Simulation summary

Formula & Space group & Case & Method & Principal ¹⁴N hyperfine value (smallest in size) [MHz] & Principal ¹⁴N hyperfine value (middle in size) [MHz] & Principal ¹⁴N hyperfine value (largest in size) [MHz] & Core-polarization part of the isotropic ¹⁴N hyperfine coupling [MHz] \\
\hline
wurtzite GaN & P63mc & Al on Ga's site next to Cd on Ga's site, charge 0, spin 1/2, about Cs symmetry, nucleus: N with 3 Ga at 1.90 to 1.92 Å and 1 Cd at 2.14 Å, 3.55 Å from the atom with the most spin, mean of 2 alike & HSE06 & -1.15 & -1.20 & 7.52 & -2.86 \\
wurtzite AlN & - & Au-on-Al substitution, charge +2, spin 1, about C3v symmetry, nucleus: N with 4 Al at 1.87 to 1.90 Å, 2.91 Å from the atom with the most spin, mean of 6 alike & HSE06 & 0.14 & 0.15 & 3.42 & -1.04 \\
BN & F-43m & C on N's site next to O on N's site, charge +1, spin 1/2, about C1 symmetry, nucleus: N with 4 B at 1.54 to 1.59 Å, 2.6 Å from the atom with the most spin & HSE06 & 1.52 & 1.54 & 12.1 & -3.25 \\